Crystal  Space group  Case  Functional  Calculated direct gap E_g,dir [eV]
Hf2PbBaO6  No. 25  +6.75% shear, axes [001] and [010]  LDA  3.625